Calculated properties

| Crystal | Space group | Functional | Remark | Result |
|---|---|---|---|---|
| 4H polytype of SiC containing 10^18.3 Al dopant atoms/cm³ after growth at 1350 °C in a 10^−1 bar hydrogen ambient with anion share 1 | - | HSE06 defect energies with charge correction | hydrogen from H2 or its compound with the anion, whichever gives it the lower chemical potential | thermal ionisation energy of the acceptor 0.213 eV |
| K$_2$Pd$_3$Sb (potassium palladium antimonide) | R-3m | r2SCAN meta-GGA | - | V/N 21.6 Å³/atom |
| Li2Hf5(CN2)2N6 | P-3m1 | r2SCAN, with faces that a learned potential relaxed and DFT didn't | - | energy of formation of a 5 nm nanocrystal based on surface slabs optimised with an ML potential instead of DFT -1.227 eV atom⁻¹ |
| Si: silicon with 3 P added and 4 Si removed, in charge state +1, structure 184d86 | - | PBEsol | - | relative energy (starting structure = 0) -0.08 eV |